DFT results

[PBE] tetragonal rutile SnO2, (100) surface, 12.1 Å slab: electron affinity = 6.66 eV [observed: SnO2 (P42/mnm): electron affinity = 4.45 eV]
[rSCAN] ordered AlP0.5As0.5 in #31, (100) surface, 5.9 Å slab: electron affinity = 5.20 eV
[PBEsol] MgCdSSe in #156, (11-20) surface, 6.3 Å slab: electron affinity = 3.75 eV
[HSE06@PBE] RbAsF6 in #148, (11-20) surface, 11.4 Å slab: electron affinity = 3.16 eV